{"compound": "Ti4AuInN2", "space_group": "P-6m2", "system": "197Au Mössbauer spectrum", "method": "DFT (r2SCAN)", "quadrupole splitting (Au) [mm/s]": -4.04, "field gradient Vzz (Au) [×10²¹ V/m²]": -38.1, "field gradient's asymmetry (Au)": 0.00}
{"compound": "AgCuGa2O4", "space_group": "#187", "system": "magnesium-on-gallium substitution (MgGa), defect formation energy minimized over growth conditions", "method": "r²SCAN with HSE06 band edges", "remark": "further charges may be stable", "formation energy with Fermi level in mid gap [eV]": 0.34}